Simulation summary

Cu_Ga-H complex near the a-Al₂O₃/a-InGaZnO₄ interface, z = 1.9 Å into amorphous InGaZnO₄, with z = 0 at interface 1 by r²SCAN (remark: one site in one model; an unsure charge correction; includes a wider rearrangement of the stack; not checked against measurements) -> E_b (positive if bound) vs. interstitial H 4.7 Å into amorphous InGaZnO₄, E_F at the conduction band minimum of amorphous InGaZnO₄ 0.23 eV